r²SCAN predicts that the (110) face of tetragonal La2AsSe (P4/mmm) (6.1 Å slab) has a surface formation energy of 0.64 J/m2.

mBEEF gives V substituting for Si in hexagonal WSi2 (P6222) (1 in 18) (remark: doubtful: the moment doesn't fit the electron count, so bands are partly filled on this k-mesh) a net μ_spin per cell of 1.217 Bohr magnetons and a maximum site-projected spin moment of 1.446 Bohr magnetons.

r2SCAN+D3(BJ)-ATM predicts that a neutral vacancy on the indium sublattice in tetragonal InAgGeSe4 (I-4) (35-atom supercell) has a net μ_spin per cell of 1 Bohr magnetons and a maximum site-projected spin moment of 0.264 Bohr magnetons.

r2SCAN+SOC predicts that orthorhombic Hf5C4N (Immm) has a density of states within about 0.2 eV of the Fermi energy of 0.134 states/eV per atom.

r²SCAN predicts that the (100) surface of BaZn2Bi2 (I4/mmm) (10.0 Å film) has a work function Φ of 3.70 eV.

r²SCAN gives cubic Ni2FeO4 (Fd-3m) (remark: doubtful: two programs disagree under PBEsol) an a-axis lattice constant of 8.236 Å.

PBEsol predicts that the (11-20) surface of HfTe (P-6m2) (9.2 Å film) has a surface formation energy of 1.25 J/m2.

rev-vdW-DF2 predicts that monoclinic Pb3Sn5Se8 (Cm) has a V/N of 27.8 Å3/atom.

PBEsol gives substitutional cadmium on the calcium site (6-fold site) in hexagonal Ir3Ca5O12 (P-62m) (sublattice concentration 1/10) a density of states within about 0.4 eV of the Fermi energy of 0.576 states/eV per atom.

r²SCAN predicts that the (100) face of monoclinic GaNa5Ge2 (P21/m) (11.1 Å slab) has an electron affinity χ of 2.39 eV.

r²SCAN gives the (11-20) face of rhombohedral Zn3Cd2S2Se3 (R3m) (4.0 Å slab) an electron affinity χ of 3.45 eV.

HSEsol gives the (101) face of tetragonal Sn2V (I4/mcm) (10.3 Å slab) a density of states within about 0.2 eV of the Fermi energy of 0.431 states/eV per atom.

PBEsol predicts that Fe2Pd8Ag (C2/m) has a shortest nearest-neighbor distance of 2.610 Å.

WC gives φ-In2Ag (I4/mcm) a density of states within about 0.4 eV of the Fermi energy of 0.402 states/eV per atom.

HSE06 gives monoclinic Lu2Ge2O7 (C2/m) a theoretical bandgap of 5.74 eV.

SCAN+rVV10 gives neutral boron in an interstitial position in tetragonal SnCu4Ba2Sb3 (P-4m2) (30-atom supercell) a density of states within about 0.4 eV of the Fermi energy of 0.336 states/eV per atom.

HISS predicts that substitutional iron on the vanadium site in triclinic VHf2Te6 (P-1) (sublattice concentration 1/4) has a net μ_spin per cell of 7.579 Bohr magnetons and a maximum site-projected spin moment of 3.175 Bohr magnetons.

r2SCAN+SOC gives a neutral vacancy on the carbon sublattice (site 2 of 2) in monoclinic Y8C4Bi (C2/m) (26-atom supercell, referenced to the pure elements) (remark: doubtful: it includes the strain energy of another functional's geometry) a defect formation energy of 1.65 eV.

v2-sregTM gives substitutional phosphorus on the nitrogen site in hexagonal MoTiCN (P63mc) (sublattice concentration 1/8) a density of states within about 0.4 eV of the Fermi energy of 0.564 states/eV per atom, a spin polarization near the Fermi level of 7.20 %, a net μ_spin per cell of 6.52 Bohr magnetons and a maximum site-projected spin moment of 0.491 Bohr magnetons.

PBEsol gives the (11-20) face of rhombohedral Mo2VC2 (R-3m) (8.9 Å slab) a work function Φ of 4.18 eV.

PET-OMAD-S+D3(BJ) (machine-learned potential) predicts that rhombohedral MgCs4AsP (R3m) has a VRH shear modulus G of 6.04 GPa, a polycrystalline Young's modulus (Hill) of 15.91 GPa, a Γ-point frequency of the computational cell's topmost phonon branch of 454.4 cm⁻¹, a mixing energy relative to Cs4MgAs2 and Cs4MgP2 in the R-3m structure of 0.906 meV per atom, a Hill-averaged Poisson ratio of 0.316 and a longitudinal wave speed c_L in a polycrystal of 2.464 km/s.

PBEsol gives orthorhombic Ru5Nb2Ta (Pbam) a lowest zone-centre optic mode frequency (negative when imaginary) of 40.45 cm⁻¹.

PBEsol+SOC gives the (110) surface of CrMn2Si (Fm-3m) (3.9 Å film) (remark: doubtful) a theoretical bandgap of 0.00 eV.

PBEsol gives substitutional lutetium on the scandium site (next to 3 La and 9 Sc) in rhombohedral Sc3La2 (R-3m) (sublattice concentration 1/21) a substitution energy E_sub of -0.03 eV.